First-principles data

At the r2SCAN on HSE06 geometries level, a vacancy of In in InGaZnO4 [P2/m] (Ga and Zn ordered in rows, charge -1, spin 1, on the In site with 6 O at a mean 2.19 Å, about C2h symmetry, nucleus: In with 6 O at 2.15 to 2.21 Å, 3.82 Å from the atom with the most spin, mean of 2 alike) (remark: this charge is never the stable one) shows an e²Qq/h of ¹¹⁵In of 140 MHz and a Voronoi spin population of the atom of 0.000 electrons. At the PBEsol on HSE06 geometries level, a defect pair of a germanium atom occupying an indium lattice site and a nitrogen atom occupying an oxygen lattice site in bixbyite In2O3 (charge +3, spin 1/2, on the In site with 6 O at a mean 2.19 Å, about C1 symmetry, nucleus: In with 5 O at 2.12 to 2.15 Å, 2.88 Å from the atom with the most spin) shows an e²Qq/h of ¹¹⁵In of 223 MHz and a Voronoi spin population of the atom of 0.003 electrons.